With PBE+D4, we obtain for a neutral vacant Mg site in rhombohedral ordered Mg0.5Cd0.5S [R-3m] (28-site supercell, all Δμ = 0 relative to the elemental phases) (remark: doubtful: it includes the strain energy of another functional's geometry) a defect formation enthalpy ΔHf of 5.13 eV. Calculations on a neutral N vacancy (next to 5 Ti and 1 Zr) in ZrTi4N5 [I4/m] (30-atom cell, from the pure elements) with GGA-PBEsol yield a defect formation enthalpy ΔHf of 2.93 eV. Calculations on a neutral Mo-on-Te antisite (site 3 of 3) in Mo2SeTe3 [P3m1] (24-atom cell, from the pure elements) with MACE-MPA-0 (machine-learned potential) (remark: doubtful: it includes the strain energy of another functional's geometry) yield a defect formation enthalpy ΔHf of 3.12 eV. Calculations on a neutral Si-on-Ge antisite in Zn2GeSiN4 [Pc] (32-atom cell, from the pure elements) with MACE-MPA-0 (machine-learned potential) yield a defect formation enthalpy ΔHf of -2.28 eV. With GGA-PBEsol, we obtain for a neutral Nb antisite on the Sb site in cubic Nb6AlSb [Pm-3] (32-site supercell, all Δμ = 0 relative to the elemental phases) (remark: doubtful: it includes the strain energy of another functional's geometry) a defect formation enthalpy ΔHf of 0.62 eV. With PET-MAD-S 1.6 (machine-learned potential), we obtain for a neutral vacant W site in tetragonal tungsten digermanide [I4/mmm] (W-rich environment, 48 atoms per supercell) a defect formation enthalpy ΔHf of 1.77 eV. Calculations on a neutral C-on-N antisite in Ti2CN [R-3m] (under +1.5% of biaxial strain in the (0001) plane ({111} on the underlying cubic axes), 28-atom cell, from the pure elements) with PET-OMat-S (machine-learned potential) yield a defect formation enthalpy ΔHf of 1.81 eV. With RPBE, we obtain for a neutral vacant O site (site 3 of 4) in orthorhombic HfSn2GeO8 [Cmm2] (24-site supercell, all Δμ = 0 relative to the elemental phases) a defect formation enthalpy ΔHf of 3.03 eV. With PBE+D4, we obtain for neutral Cu in an interstitial position in tetragonal calcium fluoride [I4/mmm] (+1% biaxial (001) strain, 24-atom supercell, Ca-rich conditions) (remark: doubtful: it includes the strain energy of another functional's geometry) a defect formation enthalpy ΔHf of 5.40 eV. With GGA-PBE, we obtain for a neutral Se-on-Sn antisite (next to 3 S and 3 Se) in HfSn2S4Se2 [P3m1] (36-atom cell, from the pure elements) (remark: doubtful: it includes the strain energy of another functional's geometry) a defect formation enthalpy ΔHf of 1.42 eV. With MACE-MPA-0+D3(BJ) (machine-learned potential), we obtain for a neutral Cd vacancy (next to 2 S and 2 Se) in Cd2Zn2S3Se [Pmm2] (32-atom cell, from the pure elements) a defect formation enthalpy ΔHf of 2.53 eV. With r²SCAN, we obtain for a neutral lattice vacancy (site 1 of 2) in R8 silicon [R-3] (32-site supercell, all Δμ = 0 relative to the elemental phases) (remark: doubtful: it includes the strain energy of another functional's geometry) a defect formation enthalpy ΔHf of 3.01 eV. With r²SCAN, we obtain for a neutral vacant Ru site in cubic Ru3Sb [Pm-3m] (Sb-rich environment, 32 atoms per supercell) a defect formation enthalpy ΔHf of 0.70 eV. With GGA-PBE, we obtain for a neutral Ti antisite on the Ta site in orthorhombic TiTaAgAl3 [Amm2] (36-site supercell, all Δμ = 0 relative to the elemental phases) a defect formation enthalpy ΔHf of -0.58 eV. With LAK, we obtain for a neutral Hf vacancy in HfNbCN [R3m] (28-atom cell, from the pure elements) (remark: doubtful: it includes the strain energy of another functional's geometry) a defect formation enthalpy ΔHf of 3.32 eV. With PBEsol+D3(BJ), we obtain for a neutral P antisite on the Ga site (next to 4 As) in rhombohedral ordered In0.6Ga0.4P0.4As0.6 [R3m] (30-site supercell, all Δμ = 0 relative to the elemental phases) (remark: doubtful: it includes the strain energy of another functional's geometry) a defect formation enthalpy ΔHf of 2.35 eV. With r²SCAN, we obtain for a neutral vacant Ti site in B2 TiRu [Pm-3m] (Ti-rich environment, 32 atoms per supercell) (remark: doubtful: it includes the strain energy of another functional's geometry) a defect formation enthalpy ΔHf of 4.28 eV. Calculations on a neutral vacant Cs site in orthorhombic CsTeSeO6 [Imma] (36-site supercell, all Δμ = 0 relative to the elemental phases) with GGA-PBE yield a defect formation enthalpy ΔHf of 4.46 eV. With GGA-PBEsol, we obtain for a neutral vacant O site (site 1 of 3) in θ-alumina (Al-rich environment, 30 atoms per supercell) a defect formation enthalpy ΔHf of 1.42 eV. With PET-OMAD-S (machine-learned potential), we obtain for a neutral vacant Ni site in tetragonal nickel(II) sulfide [P42/mmc] (S-rich environment, 32 atoms per supercell) a defect formation enthalpy ΔHf of 0.81 eV. With MACE-MPA-0 (machine-learned potential), we obtain for a neutral Ca antisite on the Mg site in rhombohedral CaMg3O8 [R-3] (24-site supercell, all Δμ = 0 relative to the elemental phases) a defect formation enthalpy ΔHf of -0.33 eV. Calculations on a neutral vacant Ga site in monoclinic ordered CuIn0.5Ga0.5O2 [C2/m] (32-site supercell, all Δμ = 0 relative to the elemental phases) with r²SCAN (remark: doubtful) yield a defect formation enthalpy ΔHf of 5.68 eV. Calculations on a neutral Zn-on-Sn antisite (site 2 of 2) in MgZnSn2O6 [R3] (40-atom cell, from the pure elements) with GGA-PBEsol yield a defect formation enthalpy ΔHf of 4.29 eV. With SevenNet-0 (machine-learned potential), we obtain for a neutral Cs interstitial in α-CsCl [Pm-3m] (32-atom cell, Cs-rich) a defect formation enthalpy ΔHf of 0.48 eV.